DFT results

| compound | symmetry | case | method | remark | result |
|---|---|---|---|---|---|
| gas-phase ligand exchange WO<sub>2</sub>Cl<sub>2</sub> + HN(CH<sub>3</sub>)<sub>2</sub> → WO<sub>2</sub>(N(CH<sub>3</sub>)<sub>2</sub>)Cl + HCl | - | - | transition-state theory with Eckart tunneling on ωB97M-V//ωB97X-D3(BJ) | this method missed its lab check on rates | log10 of the bimolecular rate constant in cm³/(molecule·s) at 100 °C (high-pressure limit) -20.2; log10 of the bimolecular rate constant in cm³/(molecule·s) at 200 °C (high-pressure limit) -19.1; log10 of the bimolecular rate constant in cm³/(molecule·s) at 300 °C (high-pressure limit) -18.3; log10 of the bimolecular rate constant in cm³/(molecule·s) at 400 °C (high-pressure limit) -17.7 |
| the aqueous cleavage of the Si-H bond of SiH2(NH2)-H (a cluster model of hydrogen-rich nitride or polysilazane) by F⁻ | - | 3 further explicit waters, etchant at 1 mol/L, associative path | PBE0-D3(BJ)/SMD//B3LYP-D4 | this method missed its lab check | G<sub>rel</sub> of the reactant complex (RC) at 25 °C, with the infinitely separated reactants set to zero 26.4 kJ mol⁻¹; first transition-state free energy referenced to the reactants at infinite separation (silicon–fluorine bond formation, 25 °C) 46.2 kJ mol⁻¹; G<sub>rel</sub> of the 1st intermediate (adduct, T = 25 °C, referenced to separated reactants) 37.7 kJ mol⁻¹; free energy of the hydrogen-transfer transition state TS2 with respect to the isolated reactants at 25 °C 44.0 kJ mol⁻¹; free energy of intermediate 2 (an adduct) with respect to the isolated reactants at 25 °C 26.0 kJ mol⁻¹; free energy of the Si–O bond-forming transition state TS3 relative to the isolated reactants at 25 °C 65.1 kJ mol⁻¹ |
| Si<sub>0.5</sub>Ge<sub>0.5</sub>(100)-(2×1) slab with every dimer atom bonded to a single Cl | - | etch step (*Ge)GeCl3 + *Ge-Cl → *Ge + *Ge + GeCl4(g) (GeCl4 leaving, with a neighbour's Cl; once the site has reacted with 2 Cl2), Ge site with initial bonds d(Ge–Cl) = 2.17, 2.17 and 2.18 Å, d(Ge–Ge) = 2.57 Å, A<sub>cell</sub> = 1.22 nm² | RPBE//r2SCAN+rVV10 | not checked against measurements; includes the strain of a crowded layer; one random arrangement of the alloy | ΔE to the adsorbed final state, prior to desorption -2.50 eV |
| α-Al<sub>2</sub>O<sub>3</sub> | - | Ga<sub>Al</sub>-V<sub>Al</sub> associate, charge -2, spin 1/2, about C1 symmetry, nucleus: O with 4 Al at 1.86 to 2.04 Å, 2.48 Å from the atom with the most spin | hybrid DFT (HSE06) | - | p contribution to the site's PAW-sphere spin magnetisation 0.104 electrons |
| HCl/GeO<sub>2</sub>(110) (rutile, 5.6 molecules nm⁻² adsorbed on the clean surface) | - | 1.07 nm² slab cell | r2SCAN+rVV10 | sensitive to the slab's thickness | broken backbonds per supercell 0 |
| m-ZrO<sub>2</sub> | - | Au<sub>Zr</sub> defect, total magnetic moment 1 μB for q = +2 and 0 μB for q = +1, metastable configuration at q = +1 | DFT (r2SCAN) | one charge would lose its carrier to a band; the host itself traps this carrier about as well; this method missed its lab check | transition level ε(2+/1+) measured from the VBM -0.23 eV; transition level ε(2+/1+) measured down from the CBM 4.39 eV |
| Si<sub>3</sub>Ge (space group P-4m2) in which Te replaces 0.521% of the Si atoms (1.9×10²⁰ cm⁻³) | - | ordered alloy, charge-neutral dopants repeated periodically, Si_2Ge_2-coordinated site, cell at the pristine-host r2SCAN lattice, site symmetry mm2 (C2v), spin-orbit omitted | DFT (r2SCAN) | not checked against measurements; another form is close in energy, and other methods may prefer it | magnetic moment per dopant atom 0.14 μB; μ(Te) 0.00 μB; magnetic moment on the nearest neighbors of Te 0.03 μB |
| amorphous oxide of In and Zn in the atomic ratio 1:2 | - | O atom (bonded to 1 In and 3 Zn; 2.96 Å from the defect) at interstitial H (charge -1; as a hydroxyl; nearest metals Zn at 2.2 Å, Zn at 2.4 Å, Zn at 2.5 Å, Zn at 2.5 Å and Zn at 2.6 Å) | HSE06 on r2SCAN geometries | such values missed their lab check; a learned potential made the glass; it may ionize in a larger cell; metals trap two of the electrons, and in HSE06 such forms are almost never as stable as charge +1; includes a lasting rearrangement of the glass | electric quadrupole coupling constant C_Q of the O-17 nucleus -2.86 MHz |
| amorphous Ta2O5 with 4.7 OH per nm² | - | surface Ta atom (bonded to 5 O, and to Br of the adsorbate; 1.9 Å below the adsorbate-free surface's top heavy atom) beside reacted HBr (split into Br (on Ta) and H (on O)), coverage 0.79 per nm² | HSE06 ΔSCF on r2SCAN+rVV10 geometries | its lab check passed, but had no case like this; one small patch, and a learned potential made the glass; the surface is metastable, as it has a lower form; its calibration, in a metal, may not carry over; other products may be lower; less sure for a transition metal in a compound | binding energy E<sub>b</sub> of the tantalum 4f7/2 level with respect to the vacuum level of the surface without adsorbates (calibrated to one measured line) 31.15 eV |
| B- and P-doped silica glass with B:P:Si = 3:2:14 (simulated as Si<sub>28</sub>B<sub>6</sub>P<sub>4</sub>O<sub>75</sub>) | - | reaction Si-O + HCl → Si-Cl + H-O of one molecule with one Si-O bond, typical-bond average, N = 3 | PBE0-D3(BJ) on r2SCAN+rVV10 geometries | barely checked against measurements; the glass is a bond-switching model; probably about 0.2 eV too low, to judge by coupled cluster on molecules; at some sites the attacked bond doesn't fully break | relative TS energy ΔE<sub>TS</sub> (w.r.t. the gas-phase reactant and guest-free glass) 1.59 eV; transition-state energy above the molecule's lowest state beside the bond 1.97 eV |
| aqueous-phase complexation reaction WO(OH)3(H2O)2 + C3H4O4 ⇌ WO(C3H2O4)(OH)(H2O)2 + 2 H2O | - | ligand, in any protonation state: malonate | ωB97M-V/SMD//B3LYP-D4 with 12 explicit outer waters | not checked against measurements, and ωB97M-V/SMD's mean absolute error on binding constants is 2.5 log units | log10 equilibrium constant (25 °C) 5.9; standard Gibbs free energy of reaction at 25 °C -33.4 kJ mol⁻¹ |
| HfZrO<sub>4</sub> | No. 7 | Al<sub>Zr</sub>-H<sub>i</sub> associate, total magnetic moment 1 μB for q = -1 and 0 μB for q = -2, metastable configuration at q = -2 | HISS | one charge is never the lowest (negative U) | mass-weighted structural difference ΔQ = (Σ m<sub>i</sub> ΔR_i²)^½ between charge states -1 and -2 3.15 amu^½ Å; maximum ionic displacement between the -1 and -2 charge states 0.20 Å |
| a Ga dangling bond (backed by two As and one O) with added F near the interface of Al2O3 on Ga-terminated GaAs(001) | - | 0.5 Å into the GaAs from interface 2, the lower cation-terminated (001) face of GaAs against Al2O3 | HISS | one site in one model; the site was built around H, so may be tight; a lower structure may be missing; not checked against measurements | reaction energy ΔE of passivation by atom exchange with F<sub>2</sub> molecules, for a Fermi level in the middle of the GaAs band gap (ΔE < 0 if exothermic) -4.73 eV; passivation reaction energy (negative if exothermic) from HF, releasing 1/2 H<sub>2</sub>, Fermi level at mid-gap of GaAs -1.69 eV |
| the reaction SiH2I2* → SiH2I* + I* on Si-terminated TaSi2(10-12) precovered with 7.9 CH3O per nm² | - | 1.53 nm² cell | RPBE//rev-vdW-DF2 | the surface itself rearranges; the layer rearranges into a lower form than its reference; an adsorbed state may be short-lived; it may split as it lands; the layer has a lower arrangement that the search missed; counts from the reactant's rearranged layer; the top may be too high, as its layer is in a higher form than the reactant's; the search may have missed a lower arrangement of the layer; may include a further rebuilding of the surface; the barrier may be far too high, as the top wasn't joined to the reactant; no saddle, as the path falls straight to the products; further bonds break past the saddle; the reactant is unbound in this method, so this means little | proposed-path barrier height above the adsorbed initial state 2.62 eV |
| Cl_O defect in a-In-Ga-Zn-O with a cation ratio of In:Ga:Zn = 1:2:1 | - | site: O, original bonds: O–Ga 1.84 Å, O–Ga 1.87 Å, O–Zn 2.33 Å | DFT (r2SCAN) | a learned potential made the glass; not checked against measurements; one site in one model | Fermi level, counted upwards from the conduction band minimum, at which the ion takes two electrons and parts into a neutral O vacancy and a distant ion (charge +1) 1.00 eV |
| Ti | No. 194 | Bi dissolved | RPBE on r2SCAN geometries | the same calculation in r2SCAN missed its lab check on differences between solutes | equilibrium activation energy for diffusion by the vacancy mechanism, relative to its most stable site 2.37 eV |
| SiC | No. 216 | interstitial sodium at the 90° Shockley partial with an silicon core, Burgers vector 1/6⟨112⟩, line along ⟨110⟩, glide plane (111), core structure: glide set, with the double-period reconstruction, one defect per 12.3 Å of line | HSE06 on r2SCAN geometries | not checked against measurements | lowest-formation-energy charge state in the dislocation core, E<sub>F</sub> at midgap 1 e; most stable charge state in the bulk with the Fermi level at mid-gap 1 e |
| the gas-phase ion-pair formation e⁻ + Nb(O)Et3 → Nb(O)Et2⁺ + C2H5⁻ + e⁻ | - | - | r2SCAN-D4//ωB97X-D3(BJ) | not checked against measurements | thermodynamic threshold energy at 0 K 9.30 eV |
| amorphous multicomponent oxide with In, Ga and Zn cations in a mole ratio of 5:1:6 | - | O atom (bonded to 3 In and 1 Ga; 3.88 Å from the defect) at interstitial H (charge -1; as H on metal; nearest metals Zn at 1.6 Å, In at 2.0 Å, Zn at 2.4 Å, Zn at 2.6 Å and Zn at 3.2 Å) | DFT (r2SCAN) | not checked against measurements; a learned potential made the glass; usually not the lowest form at this charge; includes a lasting rearrangement of the glass; without the cell's charged background, about 0.2 eV higher per unit of positive charge; with the core hole its sign may differ | initial-state chemical shift of the O 1s binding energy from its mean in the defect-free film -0.04 eV; initial-state ΔBE(O 1s) vs. the same atom without the defect -0.56 eV |
| otherwise H-terminated Ge(001)-(2×1) | - | reaction Si3H8(g) → Si2H5* + SiH3* (dissociative adsorption; Si2H5 goes to the Ge atom and SiH3 to the Sn atom) at the two atoms of one dimer (bare Ge and bare Sn), in-plane supercell area 2.56 nm² | RPBE//r2SCAN+rVV10 | r2SCAN+rVV10 missed its lab check on barriers; one fragment hasn't reached its own site; other bonds change too | reverse reaction barrier 0.11 eV |
| reaction Rh(cod)(Cp)* → Rh(Cp)* + cod* on Rh(111) precovered with 7.6 O per nm² | - | 1.57 nm² cell, cod: 1,5-cyclooctadiene | harmonic transition-state theory on RPBE//rev-vdW-DF2 | the layer rearranges into a higher form than its reference, and a lower one may exist; the layer has a lower arrangement that the search missed; the saddle has no imaginary mode on a rigid slab; the search may have missed a lower arrangement of the layer; DFT didn't follow the whole path; may be too fast, as any rise to the separated fragments isn't counted; the reactant is unbound in this method, so this means little | 200 °C forward rate constant, log10(k/s⁻¹) -13.7; 300 °C forward rate constant, log10(k/s⁻¹) -9.1; 400 °C forward rate constant, log10(k/s⁻¹) -6.0 |
| Si(111), with one OH on each top Si atom | - | band of the antisymmetric Si-C stretch of CH3 bonded to Si (mixed with the rock of CH3 bonded to Si; 2 modes per cell) at the reacting site after the step O-H* + SiMe3(NMe2) → O-SiMe3* + HNMe2, 1.2 nm² cell | rev-vdW-DF2 | an idealized termination; the product may have lower forms | harmonic band position averaged over modes with intensities as weights 675 cm⁻¹ |
| bare (101) surface of anatase TiO<sub>2</sub> | - | surface Ti atom (bonded to 5 O, and to I of the adsorbate; 0.8 Å below the adsorbate-free surface's top heavy atom; one of 3 alike) beside intact adsorbed HfI4, at a coverage of 0.86/nm² | r2SCAN on r2SCAN+rVV10 geometries | - | ground-state Bader charge of Ti 2.23 e; max–min spread in initial-state Ti 2p3/2 chemical shifts among like atoms 0.23 eV |
| Ru | P63/mmc | Ta-O pair (Ta on Ru's site and interstitial O), 96-site supercell, 1.94 Å apart, sharing no host neighbours, O beside 3 Ru | DFT (r2SCAN) | - | V<sub>rel</sub>(pair) − ΣV_rel(isolated defects) -0.2 Å³; largest shift in position of any host atom 0.38 Å; Ta Bader charge 1.52 e; shortest tantalum-ruthenium distance 2.58 Å; displacement of Ta from the ideal lattice site 0.20 Å; O Bader charge -1.05 e |
| Se-site-doped 2H-MoSe<sub>2</sub> (P63/mmc) with an atomic ratio S/(Se + S) of 2.08% (6.7×10²⁰ cm⁻³) | - | bulk layered host at its undoped r2SCAN+rVV10 lattice constants, regularly spaced neutral dopants, without spin-orbit effects | r2SCAN on r2SCAN+rVV10 geometries | the same calculation in HSE06 missed its lab check | calculated bandgap shift upon doping, measured between the host-like band edges 0.001 eV |
| Ta | No. 229 | Y<sub>Ta</sub> defect | PBEsol on r2SCAN geometries | not checked against measurements; may not be converged with the cell's size | Y defect formation energy (reference: elemental bulk Y) 1.93 eV |
| GeS<sub>2</sub> in the amorphous state | - | one N2 molecule, in the limiting constriction of one cell, whose centre lies 2.39 Å from the nearest atom of the undistorted network, shortest contact 2.88 Å for N···S | transition-state theory on r2SCAN+rVV10 | not checked against measurements; a learned potential made the glass; the top is approximate, as no saddle converged; uncertain by an order of magnitude or more; a real film may be far more permeable | log10 permeability coefficient (mol m⁻¹ s⁻¹ Pa⁻¹) for that cell at 25 °C, dilute gas -26.7; log10 permeability coefficient (mol m⁻¹ s⁻¹ Pa⁻¹) for that cell at 200 °C, dilute gas -22.3; log10 permeability coefficient (mol m⁻¹ s⁻¹ Pa⁻¹) for that cell at 400 °C, dilute gas -20.0 |
| S/Mo(110) at a coverage of 4.8 atoms/nm² | - | recoil ejection of Mo from the surface, surface-normal outward recoil, E<sub>r</sub> = 7.765 eV, Mo with 10 Mo-Mo / 1 Mo-S bonds to the surface, 1.83 Å below the topmost atom, lateral cell 0.84 nm², 0 K, one trajectory | r2SCAN molecular dynamics | - | rise in potential energy 129.74 fs into the simulation 6.04 eV; rise in potential energy 163.71 fs into the simulation 6.41 eV; rise in potential energy 206.18 fs into the simulation 6.88 eV; rise in potential energy 261.39 fs into the simulation 6.99 eV; rise in potential energy 329.33 fs into the simulation 7.01 eV |
| amorphous multicomponent oxide with In, Ga and Zn cations in a mole ratio of 2:1:3 | - | Zn atom (bonded to 4 O; 3.77 Å from the defect) at interstitial H (charge -1; as H on metal; nearest metals In at 1.8 Å, Ga at 1.9 Å, Zn at 2.5 Å, Zn at 3.2 Å and In at 3.3 Å) | DFT (r2SCAN) | such values missed their lab check; a learned potential made the glass; usually not the lowest form at this charge; includes a lasting rearrangement of the glass | nuclear quadrupole coupling constant C_Q of ⁶⁷Zn 13.8 MHz; η (EFG) 0.69 |
| NbB<sub>2</sub> | No. 191 | Zn<sub>i</sub> diffusion | DFT (r2SCAN) | - | magnetic moment of Zn in the lowest-energy state 0 μB; ΔV<sub>rel</sub> (ground state) 19.6 Å³; minimum Zn-B distance in the ground state 1.98 Å |
| amorphous oxide of In and Ga in the atomic ratio 1:5 | - | Ga atom (bonded to 4 O; 3.65 Å from the defect) at an O vacancy (charge +2; the missing O was bonded to 2 Ga; nearest metals Ga at 2.7 Å, Ga at 2.7 Å, Ga at 2.9 Å, Ga at 2.9 Å and Ga at 3.4 Å) | DFT (r2SCAN) | not checked against measurements; a learned potential made the glass; includes a lasting rearrangement of the glass; without the cell's charged background, about 0.2 eV higher per unit of positive charge; with the core hole its sign may differ | initial-state chemical shift of the Ga 1s binding energy from its mean in the defect-free film -0.27 eV; initial-state ΔBE(Ga 1s) vs. the same atom without the defect -0.36 eV |
| aminated monoclinic HfO2(001), with 3.8 bridging NH2 and 3.8 bridging OH per nm² | - | surface Hf atom (bonded to 6 O, and to O of the adsorbate; 1.6 Å below the adsorbate-free surface's top heavy atom) beside reacted H2O (split into OH (on Hf) and H (on N)), coverage 0.95 per nm² | HSE06 ΔSCF on r2SCAN+rVV10 geometries | its lab check passed, but had no case like this; the surface is metastable, as it has a lower form; other products may be lower; less sure for a transition metal in a compound | Hf 4f7/2 binding energy shift relative to the substrate peak 0.14 eV |